First-principles data

[r²SCAN+rVV10] Rb2TlAgCl6 (space group P21/c): average partial charge on rubidium by Bader partitioning = 0.88 e, average partial charge on thallium by Bader partitioning = 1.33 e, average partial charge on silver by Bader partitioning = 0.69 e, average partial charge on chlorine by Bader partitioning = -0.63 e
[DFT-r2SCAN] Cu2C3S3 (space group P-1, #2): average partial charge on copper by Bader partitioning = 0.58 e, average partial charge on carbon by Bader partitioning = -0.11 e, average partial charge on sulfur by Bader partitioning = -0.28 e
[r²SCAN+rVV10] Rb2PaBr4Cl2 (space group C2/m, #12): average partial charge on rubidium by Bader partitioning = 0.88 e, average partial charge on protactinium by Bader partitioning = 2.37 e, average partial charge on bromine by Bader partitioning = -0.68 e, average partial charge on chlorine by Bader partitioning = -0.70 e
[r²SCAN+U] CaYMn2O6 (space group Pmn2_1, #31): average partial charge on calcium by Bader partitioning = 1.60 e, average partial charge on yttrium by Bader partitioning = 2.25 e, average partial charge on manganese by Bader partitioning = 1.90 e, average partial charge on oxygen by Bader partitioning = -1.28 e
[r²SCAN+U] Li2MnCr(PO4)2 (space group P2_1/m, #11): average partial charge on lithium by Bader partitioning = 0.91 e, average partial charge on manganese by Bader partitioning = 1.60 e, average partial charge on chromium by Bader partitioning = 1.55 e, average partial charge on phosphorus by Bader partitioning = 3.86 e, average partial charge on oxygen by Bader partitioning = -1.59 e
[DFT-r2SCAN] CrAl5 (space group P6_322, #182): average partial charge on chromium by Bader partitioning = -0.26 e, average partial charge on aluminum by Bader partitioning = 0.05 e
[DFT-r2SCAN] Fe8Co2Si (space group C2/m, #12): average partial charge on iron by Bader partitioning = 0.08 e, average partial charge on cobalt by Bader partitioning = -0.17 e, average partial charge on silicon by Bader partitioning = -0.26 e
[DFT-r2SCAN] RhPd12Pt3 (space group P4/mmm): average partial charge on rhodium by Bader partitioning = 0.13 e, average partial charge on palladium by Bader partitioning = 0.05 e, average partial charge on platinum by Bader partitioning = -0.23 e
[r²SCAN+U+rVV10] Cs3TiBr6 (space group C2/c, #15): average partial charge on cesium by Bader partitioning = 0.85 e, average partial charge on titanium by Bader partitioning = 1.82 e, average partial charge on bromine by Bader partitioning = -0.73 e
[DFT-r2SCAN] Sr2Pd3ZnAl4 (space group P-4m2, #115): average partial charge on strontium by Bader partitioning = 1.38 e, average partial charge on palladium by Bader partitioning = -2.24 e, average partial charge on zinc by Bader partitioning = -0.92 e, average partial charge on aluminum by Bader partitioning = 1.22 e
[r²SCAN+rVV10] Rb2In2As3 (space group C2/m, #12): average partial charge on rubidium by Bader partitioning = 0.75 e, average partial charge on indium by Bader partitioning = 0.67 e, average partial charge on arsenic by Bader partitioning = -0.95 e
[r²SCAN+U+rVV10] NaV3Br8 (space group R-3m, #166): average partial charge on sodium by Bader partitioning = 0.85 e, average partial charge on vanadium by Bader partitioning = 1.45 e, average partial charge on bromine by Bader partitioning = -0.65 e
[DFT-r2SCAN] thulium monophosphide (TmP) (space group Fm-3m, #225): average partial charge on thulium by Bader partitioning = 1.80 e, average partial charge on phosphorus by Bader partitioning = -1.80 e
[r²SCAN+U] Mg14CoVO16 (space group P4/mmm): average partial charge on magnesium by Bader partitioning = 1.74 e, average partial charge on cobalt by Bader partitioning = 1.32 e, average partial charge on vanadium by Bader partitioning = 1.45 e, average partial charge on oxygen by Bader partitioning = -1.70 e
[DFT-r2SCAN] ThPt3Si (space group I4mm, #107): average partial charge on thorium by Bader partitioning = 2.06 e, average partial charge on platinum by Bader partitioning = -1.17 e, average partial charge on silicon by Bader partitioning = 1.46 e
[r²SCAN+rVV10] C4H6O4Zn (space group P2_1/c, #14): average partial charge on zinc by Bader partitioning = 1.39 e, average partial charge on hydrogen by Bader partitioning = 0.07 e, average partial charge on carbon by Bader partitioning = 0.81 e, average partial charge on oxygen by Bader partitioning = -1.26 e
[r²SCAN+rVV10] BaCd2SbP (space group P3m1, #156): average partial charge on barium by Bader partitioning = 1.33 e, average partial charge on cadmium by Bader partitioning = 0.44 e, average partial charge on antimony by Bader partitioning = -0.97 e, average partial charge on phosphorus by Bader partitioning = -1.23 e
[r²SCAN+rVV10] C11H14N2O4 (space group P-1, #2): average partial charge on carbon by Bader partitioning = 0.16 e, average partial charge on hydrogen by Bader partitioning = 0.12 e, average partial charge on oxygen by Bader partitioning = -0.75 e, average partial charge on nitrogen by Bader partitioning = -0.19 e
[DFT-r2SCAN] Cr6NiRh5 (space group Immm, #71): average partial charge on chromium by Bader partitioning = 0.77 e, average partial charge on nickel by Bader partitioning = -0.44 e, average partial charge on rhodium by Bader partitioning = -0.83 e
[DFT-r2SCAN] ScCu4 (space group I4/m, #87): average partial charge on scandium by Bader partitioning = 1.53 e, average partial charge on copper by Bader partitioning = -0.38 e
[DFT-r2SCAN] dilithium oxalate (Li2C2O4) (space group P2_1/c, #14): average partial charge on lithium by Bader partitioning = 0.91 e, average partial charge on carbon by Bader partitioning = 1.76 e, average partial charge on oxygen by Bader partitioning = -1.34 e
[DFT-r2SCAN] Ag2Zn (space group C2/m, #12): average partial charge on silver by Bader partitioning = -0.11 e, average partial charge on zinc by Bader partitioning = 0.22 e
[DFT-r2SCAN] Ti3CrRu4 (space group P4/mmm, #123): average partial charge on titanium by Bader partitioning = 1.45 e, average partial charge on chromium by Bader partitioning = 0.83 e, average partial charge on ruthenium by Bader partitioning = -1.30 e
[r²SCAN+rVV10] Zr4GeTe4 (space group C2/m, #12): average partial charge on zirconium by Bader partitioning = 1.57 e, average partial charge on germanium by Bader partitioning = -1.97 e, average partial charge on tellurium by Bader partitioning = -1.07 e